First-principles data

When RuW<sub>2</sub>Ta<sub>3</sub> in P4/mmm is calculated with DFT-r2SCAN, the unit-cell edge length a is 3.199 Å and the cell parameter along the c axis is 9.657 Å. We ran DFT-r2SCAN on Y4O in Pm-3m and found that its unit-cell edge length a is 4.966 Å. When Sn<sub>2</sub>CdZnSb<sub>4</sub> in I-4 is calculated with GAM, the incompressibility is 31 GPa. We ran DFT-HSE06 on Ni<sub>9</sub>Nb<sub>2</sub>Ti<sub>2</sub>Zr<sub>2</sub> in P1 and found that its density of states within about 0.4 eV of the Fermi energy is 0.633 states/eV per atom. When the (110) surface of MoCr4 in I4/m (9.1 Å film) is calculated with DFT-r2SCAN, the avg. NN distance r<sub>NN</sub> is 2.364 Å and the separation of the film's two opposite outermost atomic planes is 7.949 Å. We ran DFT-HSE06 on Al<sub>2</sub>GaInN<sub>4</sub> in I-42m and found that its unit-cell edge length a is 4.561 Å and its cell parameter along the c axis is 9.042 Å. We ran HSE12 on AgPrSb<sub>2</sub> in P4/nmm and found that its net magnetic moment μ is 0.5 μB per atom. We ran DFT-r2SCAN on the (010) face of NbYO<sub>4</sub> in P2/c (film 10.8 angstroms in thickness) (remark: doubtful: it includes the strain energy of another functional's geometry) and found that its surface formation energy is 1.5 J m⁻². When neutral antisite Sb on the P sublattice in Ti<sub>4</sub>C<sub>2</sub>SbP in P-6m2 (pure-element reservoirs, 32-atom supercell) is calculated with DFT (LDA) (remark: doubtful: it includes the strain energy of another functional's geometry), the defect formation energy is 2.0 eV. We ran AM05 on a neutral O interstitial in MgGa2SnN4 in Pm (32-atom cell) and found that its theoretical largest gap near E<sub>F</sub> is 0.970 eV and its theoretical E<sub>LUMO</sub> − E<sub>HOMO</sub> is 0.970 eV. When the (110) face of orthorhombic PtSi (film 9.1 angstroms in thickness) is calculated with MACE-MPA-0 (machine-learned potential), the surface formation energy is 1.4 J m⁻². When the (010) face of Hg<sub>3</sub>STe<sub>2</sub> in Cmc2<sub>1</sub> (film 3.8 angstroms in thickness) is calculated with r2SCAN+D3(BJ), the surface formation energy is 0.2 J m⁻². We ran DFT-HSE06 on a Ca dopant on a K site in AuNa<sub>3</sub>K<sub>2</sub>O<sub>4</sub> in C2/m (1 of 6 replaced) (remark: doubtful: the k-mesh, or the interpolation on it, may be too coarse) and found that its theoretical E<sub>LUMO</sub> − E<sub>HOMO</sub> is 0.061 eV. We ran DFT-PBEsol on a Zr dopant on a Ta site (site 2 of 3) in Ta<sub>5</sub>TiC<sub>3</sub> in R3 (1 of 20 replaced) and found that its ΔE<sub>sub</sub> is 0.4 eV. We ran DFT-r2SCAN on ZnPt<sub>4</sub>Ca<sub>2</sub>Si<sub>3</sub> in P-4m2 and found that its unit-cell edge length a is 4.200 Å and its cell parameter along the c axis is 9.988 Å. When a neutral In interstitial in In3Ga3As2Sb4 in P3m1 (36-atom cell, from the pure elements) is calculated with DFT-PBEsol (remark: doubtful), the defect formation energy is 1.3 eV.